DFT results

platinum gold telluride (Pt2AuTe3) (P-3m1, No. 164), (0001) surface plane, 5.1 Å thick layer by optB88-vdW (remark: doubtful: it includes the strain energy of another functional's geometry) → surface energy 0.37 J/m2
Mg-Pt-Pd-Al compound MgPtPdAl (F-43m, No. 216), (110) surface plane, 17.4 Å thick layer by MACE-MPA-0 (machine-learned potential) → surface energy 1.04 J/m2
Zr2CoNi (P21/m), (100) surface, 9.8 Å film by r2SCAN meta-GGA → surface energy 1.60 J/m2
SrCuPtGe2 (I-4m2), (100) surface, 10.7 Å film by HSE06 hybrid DFT (remark: doubtful: it includes the strain energy of another functional's geometry) → surface energy 0.93 J/m2
Ti-Ru-Pt compound Ti3Ru2Pt (P4/mmm, No. 123), (101) surface plane, 11.7 Å thick layer by DFT-LDA (remark: doubtful: it includes the strain energy of another functional's geometry) → surface energy 2.88 J/m2
WMo10 (C2/m), (100) surface, 4.8 Å film by r2SCAN+SOC (remark: doubtful: it includes the strain energy of another functional's geometry) → surface energy 3.20 J/m2
C1 Ge3 Si3 Sn1 (R3m, No. 160), (11-20) surface plane, 5.7 Å thick layer by DFT-LDA → surface energy 1.34 J/m2
ordered In0.2Ga0.4Al0.4Sb (Cm, No. 8), (010) surface plane, 8.8 Å thick layer by HSE06 hybrid DFT → surface energy 0.52 J/m2